When rearranged, initially bare β-Si3N4(0001) with 2.7 N/nm² each replaced by 3 Cl (surface area of 1.50 nm² per cell) is calculated with RPBE//r²SCAN+rVV10 (remark: a rebuilt layer, which a real surface needn't reach), the vacuum-level shift ΔE_vac from the unmodified surface, with the slab-interior potential as reference is 0.13 eV.